MgCdTe2 (P3m1), (11-20) surface, 7.0 Å film / DFT-LDA / VBM depth below vacuum: 5.75 eV
Mg6SiSn2 (Immm) / PET-OMat-S (machine-learned potential) / G_H: 30.11 GPa / Hill-averaged Young's modulus: 73.73 GPa / Γ-point frequency of the computational cell's topmost phonon branch: 280.5 1/cm / Poisson's ratio (Hill): 0.225 / v_L (polycrystal): 5.243 km/s / v_t (polycrystal): 3.125 km/s
Th2Al (No. 140), (101) facet, 6.7 Å thin film / r²SCAN / electron work function: 3.14 eV
Ta2NbN3 (No. 174), S(N) center, 1 of 18 replaced / GGA-PBE / DOS within ~0.4 eV of E_F: 0.183 states/eV per atom
TiNiSi2 (No. 31), (100) facet, 5.7 Å thin film / r²SCAN / electron work function: 4.48 eV
In2GaAl2P5 (R3m), (11-20) surface, 6.0 Å film / GGA-PBEsol / calculated energy band gap: 0.56 eV
Mg2CdZn3O6 (No. 8), Ga(Zn) center (site 3 of 3), Ga doping level: 16.7% / GGA-PBEsol / unit-cell parameter a: 12.09 Å / lattice parameter b: 3.301 Å / lattice parameter c: 7.828 Å / ⟨d_NN⟩ (dopant site, 4-fold coordination): 1.892 Å / per-atom volume change ΔV/V_0: 0.702 %
baddeleyite TiO2, (010) facet, 9.7 Å thin film / GGA-PBEsol / CBM depth below vacuum: 2.18 eV; vs experiment: TiO2 (phase not stated): electron affinity = 4.1 eV
ReSTe (No. 216), (110) facet, 8.8 Å thin film / GGA-PBEsol / mean NN distance: 2.423 Å / film thickness (nucleus to nucleus): 7.609 Å / shortest interatomic distance d_min: 2.227 Å
SnPt2S6 (No. 12) / r2SCAN+rVV10 (remark: doubtful: it includes the strain energy of another functional's geometry) / ΔE_f: -0.54 eV per atom
In5P2As3 (Cm), Hg substituting for In (next to 3 As and 1 P), 1 in 15 / PET-MAD-S 1.6 (machine-learned potential) / energy of substitution: 1.31 eV
TiTaAl4 (No. 74), neutral Vac(Ti) center, 24-atom simulation cell, with respect to the elemental phases / GGA-PBEsol / defect formation enthalpy ΔH_f: 1.84 eV
MnFe2Co2 (C2/m), (001) surface, 13.6 Å film / GGA-PBE / electron work function: 4.26 eV
InGaO2, Cd substituting for In in a sheet, 25% Cd / GGA-PBE (remark: doubtful) / total magnetic moment per cell: 0.125 μ_B / highest spin magnetic moment among all atomic sites: 0.036 μ_B
CuGa5Se8 (No. 111), neutral Vac(Ga) center (site 2 of 2), simulation box of 28 atoms / GGA-PBEsol / average displacement of first-nearest-neighbor atoms away from the defect site: -0.142 Å / maximum host-atom displacement: 0.147 Å
RuNiSi2 (No. 4), (001) facet, 4.6 Å thin film / DFT-LDA / electron work function: 4.71 eV
FeCo2Ni (No. 123) / EAM (force field) / elastic constant C44: 104.9 GPa / Poisson's ratio (Hill): 0.342
HfZr2TaS8, neutral Vac(S) center (site 2 of 4) in a sheet, simulation box of 24 atoms / GGA-PBE (remark: doubtful) / DOS within ~0.4 eV of E_F: 0.404 states/eV per atom
RhPtO4 (No. 65), (010) facet, 6.4 Å thin film / GGA-PBEsol / DOS within ~0.2 eV of E_F: 0.655 states/eV per atom
Hf3Zr (Pmm2), neutral Hf-on-Zr antisite, 32-atom cell, Hf-rich / GGA-PBE (remark: doubtful: it includes the strain energy of another functional's geometry) / defect formation enthalpy ΔH_f: 0.01 eV
Al2PAs (R3m), Ge substituting for Al (next to 3 As and 1 P), under -1% of biaxial strain in the (0001) plane ({111} on the underlying cubic axes), 1 in 14 / GGA-PBEsol / unit-cell parameter a: 3.902 Å / lattice parameter c: 19.46 Å / ⟨d_NN⟩ (dopant site, 4-fold coordination): 2.421 Å / per-atom volume change ΔV/V_0: 0.203 %
ferroelectric orthorhombic HfO2 / GGA-PBE / unit-cell parameter a: 5.267 Å / lattice parameter b: 5.048 Å / lattice parameter c: 5.079 Å
1T-SnSe2 (No. 164), atomically thin sheet, 3 layers thick / HSEsol / VBM depth below vacuum: 6.48 eV
CsLiBrCl (P4/nmm) / PET-OMat-S (machine-learned potential) / G_H: 6.17 GPa / Hill-averaged Young's modulus: 16.30 GPa / elastic constant C11: 22.30 GPa / elastic constant C12: 19.25 GPa / elastic constant C13: 5.79 GPa / elastic constant C33: 31.12 GPa
SiAl2 (No. 139), Zn(Al) center, 1 of 18 replaced / LAK (remark: doubtful: it includes the strain energy of another functional's geometry) / energy of substitution: 0.48 eV
ordered Mg0.75Zn0.25O (No. 47) / GGA-PBE (remark: doubtful: it includes the strain energy of another functional's geometry) / ΔE_f: -2.33 eV per atom
ZrSe3 (No. 11), neutral Vac(Zr) center, simulation box of 32 atoms / r2SCAN+rVV10 / DOS within ~0.4 eV of E_F: 0.304 states/eV per atom
MoN (No. 194), (11-20) facet, 4.2 Å thin film / GGA-PBEsol / mean NN distance: 2.055 Å / film thickness (nucleus to nucleus): 2.702 Å / shortest interatomic distance d_min: 2.030 Å
RhCo (No. 187) / revPBE / net magnetic moment μ: 1.26 μB/atom
Fe3NiAu4 (No. 10) / EAM (force field) / bulk elastic modulus: 150 GPa
β-V2N (No. 162), neutral Va(N) center (site 1 of 2), 27-atom simulation cell, N-rich chemical potentials / MACE-MPA-0 (machine-learned potential) / defect formation enthalpy ΔH_f: 3.19 eV
SiO2, (010) thin film, roughly 9 angstroms thick / DFT-LDA / VBM depth below vacuum: 6.93 eV